DFT (r2SCAN) gives a Zn atom (bonded to 4 O; 3.42 Å from the defect) at an O vacancy (charge 0; the missing O was bonded to 3 In and 1 Ga; nearest metals In at 1.6 Å, In at 2.2 Å, In at 2.5 Å, Ga at 2.6 Å and Zn at 3.4 Å) in low-density non-crystalline InGaZnO$_4$ (mass density 4.75 g/cm³) (remark: not checked against measurements; a learned potential made the glass; with the core hole its sign may differ) an initial-state Zn 1s binding-energy shift (relative to its element's mean in the defect-free film) of -0.28 eV and an initial-state Zn 1s binding-energy shift (relative to the same atom without the defect) of -0.08 eV.